Simulation summary

MgSn2Bi (P2_1/m) by r²SCAN+rVV10 => optical absorption per unit volume of a small spherical particle in water between 400 and 700 nm 10 μm²/μm³, optical absorption per unit volume of a small spherical particle in water between 700 and 1350 nm 2.4 μm²/μm³
Hf3Nb3Al2 (Pmmm) by DFT (r2SCAN) => optical absorption per unit volume of a small spherical particle in water between 400 and 700 nm 12 μm²/μm³, optical absorption per unit volume of a small spherical particle in water between 700 and 1350 nm 4.4 μm²/μm³